DFT results

hydroxylated α-cristobalite SiO$_2$(101) (single silanols, 4.9 OH/nm²), band of the Si-O stretch of OH bonded to Si (one mode per cell) at the reacting site after the step O-SiMe3* + GaMe3 → O-GaMe2* + SiMe4 (earlier: SiMe3(NMe2) binds at O-H and loses NMe2 as HNMe2), A$_{cell}$ = 1.6 nm²; DFT-PBEsol (remark: such values missed their lab check in r2SCAN+rVV10; the product may have lower forms); harmonic frequency ω: 901 cm⁻¹